DFT results

At the PET-OMAD-S (machine-learned potential) level, B₂O₆PbZr (space group No. 148) (under an applied pressure of 4 GPa) shows a volume of 11.8 Å³ per atom.

According to rMS-RPBEl, CdSn4Se5 (space group I4/m) (-0.75% biaxial strain in the (001) plane) (remark: doubtful: the cells may differ in a second way, such as a distortion that only some of them made, so their differences needn't come from the stated change) has a volume of 26.5 Å³ per atom.